Crystal  System  Method  Remark  Result
amorphous HfO2 with 6.7 OH per nm²  reaction O-H* + Hf(MeCp)2Me(OMe) → O-Hf(MeCp)2(OMe)* + CH4 (Hf(MeCp)2Me(OMe) = methoxo(methyl)bis(methylcyclopentadienyl)hafnium) at a full inhibitor layer of butylphosphonic acid (bound by BuPO3H2 + OH* → PC4H10O3* + H2O; 3.3 per nm²), less one molecule per cell,, 1.19 nm² cell  r²SCAN+rVV10  not checked against measurements; a product has no bond to the surface, and might desorb; a surface atom is drawn up, over an unknown barrier; one patch of a glass that a learned potential made; the separated products may be too high  ΔE_r for non-interacting reactants going to non-interacting products -1.86 eV
decomposition of Al(CH3CH(CH2)CH3)2Cl* to Al(CH3CH(CH2)CH3)Cl* and CH3CH(CH2)CH3* on the Al/Sc-terminated (111) surface of Al3Sc  -  optB88-vdW//rev-vdW-DF2  this method puts whole depositions too far uphill  energy of reaction with all species adsorbed separately 0.04 eV
elementary step Ru(CH2C(CH)CH2)(CO)3* → Ru(CO)3* + CH2C(CH)CH2* over the Ru(10-15) slab  -  r²SCAN+rVV10//rev-vdW-DF2  this method puts whole depositions too far uphill  energy of reaction with all species adsorbed separately -0.61 eV
otherwise H-covered Si(110)  reaction SiH2Cl* + H* → SiH2* + HCl(g) (elimination from an adsorbed fragment; the group's Cl leaves with the other site's H, and its Si atom bonds to that site) at two bonded surface atoms (Si-SiH2Cl and Si-H), 1.25 nm² cell  ωB97M-V//r²SCAN+rVV10 with a CCSD(T) cluster correction  not checked against measurements  ΔE to the non-interacting products (reaction energy) 2.59 eV; reaction energy ΔE before by-product desorption, products adsorbed 2.42 eV; desorption energy of the gaseous product 0.16 eV